Within DFT (PBEsol), HfFeNO [R3m, No. 160] is found to have a formation energy of -1.5 eV per atom.
Within r2SCAN+D3(BJ), AlB7P8 [Pmm2, No. 25] is found to have a formation energy of 0.1 eV per atom.
GdYFe2O6 [Pmc21, No. 26] was studied in PBE+U, where its formation energy equals -2.9 eV per atom.
CoPtNi [P3m1, No. 156] was studied in r2SCAN+rVV10 (remark: doubtful: it includes the strain energy of another functional's geometry), where its formation energy equals 0.0 eV per atom.
Within PET-MAD-S 1.6 (machine-learned potential), K2NaBiF6 [P4/mmm] is found to have a formation energy of -2.8 eV per atom.
P4O3S3 [C2] was studied in PBE+D3(BJ), where its formation energy equals -0.8 eV per atom.
Within DFT (PBE), ordered CaZr0.5Ti0.5O3 [I4/m, No. 87] is found to have a formation energy of -3.2 eV per atom.
Within DFT (PBE), Ag5PdSn2 [Pmm2, No. 25] is found to have a formation energy of -0.1 eV per atom.
ordered CdSe0.5Te0.5 [P-4m2, No. 115] was studied in WC, where its formation energy equals -0.4 eV per atom.
MnCo3 [P-6m2] was studied in SevenNet-0 (machine-learned potential), where its formation energy equals 0.0 eV per atom.
Within vdW-DF-cx, Ge6SiC5 [Cm, No. 8] (remark: doubtful: it includes the strain energy of another functional's geometry) is found to have a formation energy of 0.7 eV per atom.
ordered Ge1.5Sn1.5N4 [P-6, No. 174] was studied in r2SCAN meta-GGA, where its formation energy equals 0.1 eV per atom.